Computed values

Calculations on an isolated sheet of orthorhombic ordered Sn0.5Ge0.5Se (Pmc2_1, #26) (1-layer) with GGA-PBE (remark: doubtful) yield an IP of 4.43 eV.
Calculations on the (0001) surface plane of hexagonal lanthanum oxide (P-3m1, #164) (6.2 Å thick film) with r²SCAN+D3(BJ)-ATM yield an IP of 5.80 eV.
With optB86b-vdW, we obtain for the (11-20) surface plane of hexagonal lanthanum oxysulfide (P-3m1, #164) (4.1 Å thick film) an IP of 4.77 eV.
Calculations on an isolated sheet of monoclinic PtSnS4 (P2/m, #10) (2L) with HSE06@PBE yield an IP of 6.71 eV.
Calculations on the (110) surface of C (Fd-3m) (8.8 Å film, hydrogen-capped) with GGA-PBEsol yield an IP of 3.11 eV.
Calculations on the (001) surface plane of monoclinic zinc metasilicate (ZnSiO3) (C2/m, #12) (11.0 Å thick film) with GGA-PBE yield an IP of 7.58 eV.
Calculations on the (010) surface plane of monoclinic ordered Ga0.75Al0.25As (Cm, #8) (4.1 Å thick film) with PBE+D3(BJ) yield an IP of 5.22 eV.
Calculations on the (11-20) surface of B2PSb (P3m1) (8.7 Å film) with r²SCAN yield an IP of 4.98 eV.
Calculations on the (100) surface of HfO2 (P42/nmc) (7.0 Å film) with MS2 yield an IP of 5.77 eV.
With GGA-PBEsol, we obtain for a (11-20) slab of ordered In0.5Al0.5N (≈8-Å-thick layer with the outermost In substituted by Sc, indices in the ordered crystal's lattice basis) an IP of 4.34 eV.
Calculations on the (100) surface plane of monoclinic GeSiN2O (P2_1, #4) (14.4 Å thick film) with LDA yield an IP of 7.19 eV.
Calculations on the (100) surface plane of orthorhombic ordered AlP0.2As0.8 (Imm2, #44) (6.0 Å thick film) with GGA-PBE yield an IP of 5.37 eV.